Lu2HgSe4 in Fd-3m | r²SCAN+rVV10 | density: 7.52 g/cm³ | energy above competing phases: 14 meV/atom | cohesive energy: 4.52 eV/atom
tetragonal Ca$_2$BrCl$_3$ in #102 | r²SCAN+rVV10 | density: 2.79 g/cm³ | energy above competing phases: 60 meV/atom | cohesive energy: 4.26 eV/atom
LaGaGe in I41md | r2SCAN meta-GGA | density: 6.65 g/cm³ | energy above competing phases: 10 meV/atom | cohesive energy: 4.40 eV/atom | states at Fermi level: 0.31 per eV per atom
La4Ni3O9 in Immm | r²SCAN+U | density: 7.01 g/cm³ | energy above competing phases: 101 meV/atom